- RuNbO4 (I41md), neutral O vacancy, O-rich: r²SCAN formation energy 4.3 eV
- SrLaCrO₄ (I4mm), neutral oxygen-site vacancy (V_{O}), O-rich: r2SCAN+U formation energy 5.5 eV
- NaCa₂Mg₈Rh₄ (I4/mmm), neutral rhodium-site vacancy (V_{Rh}), Rh-rich: r²SCAN formation energy -0.3 eV
- YMgWO₅ (Pbam), neutral tungsten-site vacancy (V_{W}), W-rich: r²SCAN formation energy 3.2 eV
- Ni₃Cu (I4/mmm), neutral nickel-site vacancy (V_{Ni}), Ni-rich: r²SCAN formation energy 1.5 eV
- Tm₁₆BiTe₂₆ (C2/m), neutral tellurium-site vacancy (V_{Te}), Te-rich: r2SCAN+rVV10 formation energy 0.3 eV
- TlAg₂Zn₂(AsO₄)₃ (C2/c), neutral zinc-site vacancy (V_{Zn}), Zn-rich: r²SCAN formation energy 4.8 eV
- Mn2InN (Cmcm), neutral In vacancy, In-rich: r²SCAN formation energy 0.5 eV
- LiCa₂AsSe (P6₃/mmc), neutral selenium-site vacancy (V_{Se}), Se-rich: r2SCAN+rVV10 formation energy 5.2 eV
- orthorhombic neodymium orthoferrite, neutral oxygen-site vacancy (V_{O}), O-rich: r2SCAN+U formation energy 5.0 eV
- TiNi₂Pt (Cmcm), neutral nickel-site vacancy (V_{Ni}), Ni-rich: r²SCAN formation energy 1.6 eV
- lead monoxide (P4/nmm), neutral lead-site vacancy (V_{Pb}), Pb-rich: r²SCAN formation energy 4.3 eV
- Nb₁₀Co₂Pt₃ (Pnnm), neutral cobalt-site vacancy (V_{Co}), Co-rich: r²SCAN formation energy 2.8 eV
- TlAgSe2 (Pna21), neutral Ag vacancy, Ag-rich: r2SCAN+rVV10 formation energy 0.8 eV
- rhombohedral LaCuO₃, neutral oxygen-site vacancy (V_{O}), O-rich: r2SCAN+U formation energy 1.1 eV
- ZrCuSiAs-type LaZnAsO (P4/nmm), neutral zinc-site vacancy (V_{Zn}), Zn-rich: r²SCAN formation energy 1.5 eV